Computed values

Au5Ag2Cu intermetallic [C2/m] by BEEF-vdW => D(E) averaged from about 0.4 eV below to about 0.4 eV above EF 0.283 states/eV per atom
Ir4NiCuGa2 [P4/mmm], Fe substituting for Ni, 1 in 4 by r2SCAN => D(E) averaged from about 0.4 eV below to about 0.4 eV above EF 0.596 states/eV per atom, spin polarization ratio near the Fermi energy -15.89 %, total magnetic moment per cell 11.04 Bohr magnetons, maximum atom-resolved spin moment 3.438 Bohr magnetons
Ta4Ru5Zn intermetallic [P4/mmm] by PBEsol => D(E) averaged from about 0.4 eV below to about 0.4 eV above EF 0.835 states/eV per atom
Pd2Se3Te [Pc], neutral Se-on-Pd antisite (Se_Pd) (next to 4 Se and 2 Te), 24-atom cell by N12-SX => D(E) averaged from about 0.4 eV below to about 0.4 eV above EF 0.417 states/eV per atom
Rb3As2 [C2/c], neutral H interstitial, 30-atom cell by HISS => D(E) averaged from about 0.4 eV below to about 0.4 eV above EF 0.677 states/eV per atom
zirconium titanium silicide Zr3Ti5Si8 [Pm], Ti-site Ag (Ag_Ti) (site 5 of 5), 10% Ag by LDA => D(E) averaged from about 0.4 eV below to about 0.4 eV above EF 0.455 states/eV per atom
Sr4SbAs [P4/mmm] by r2SCAN => D(E) averaged from about 0.4 eV below to about 0.4 eV above EF 0.460 states/eV per atom
niobium tungsten iridium oxide NbWIrO9 [P3], O-site Cl (Cl_O) (next to 1 Ir and 1 W), 1 in 27 by HSE06 (remark: doubtful: the cell isn't fully relaxed) => D(E) averaged from about 0.4 eV below to about 0.4 eV above EF 0.104 states/eV per atom
titanium iridium silicide TiIrSi [Pnma], Ti-site Hf (Hf_Ti), 25% Hf by HSE06 => D(E) averaged from about 0.4 eV below to about 0.4 eV above EF 0.440 states/eV per atom
zirconium sulfide Zr2S3 [C2/m], neutral missing S atom (V_S) (site 2 of 2), 30-atom cell by r2SCAN => D(E) averaged from about 0.4 eV below to about 0.4 eV above EF 0.379 states/eV per atom
CmO2 [Fm-3m] by PBEsol (remark: doubtful) => D(E) averaged from about 0.4 eV below to about 0.4 eV above EF 0.637 states/eV per atom, spin polarization ratio near the Fermi energy 100 %
magnesium scandium bromide MgSc2Br6 [C2/m], neutral native Sc interstitial (Sc_i), 27-atom cell by rVV10 => D(E) averaged from about 0.4 eV below to about 0.4 eV above EF 0.539 states/eV per atom
strontium lanthanum rhodium antimonide Sr2LaRh4Sb3 [C222] by PBEsol => D(E) averaged from about 0.4 eV below to about 0.4 eV above EF 0.651 states/eV per atom
radium scandium platinum oxide Ra2ScPtO6 [Fm-3m] by OFR2 => D(E) averaged from about 0.4 eV below to about 0.4 eV above EF 0.554 states/eV per atom
Zr3AlC2 MAX phase [P63/mmc], Ge substituting for C, 1 in 12 by HSE06 => D(E) averaged from about 0.4 eV below to about 0.4 eV above EF 0.242 states/eV per atom
FeCo2Ni intermetallic [R3m], Ni-site Ga (Ga_Ni), 25% Ga by SOGGA => D(E) averaged from about 0.4 eV below to about 0.4 eV above EF 1.090 states/eV per atom, spin polarization ratio near the Fermi energy -41.76 %, total magnetic moment per cell 23.23 Bohr magnetons, maximum atom-resolved spin moment 2.251 Bohr magnetons